α-Al₂O₃ (space group R3̄c), C_O-F_O associate, charge -3, C1 symmetry, atom: the defect's F, with 2 Al as neighbours
functional: DFT-r2SCAN
∠(Al–F–Al): 90 degrees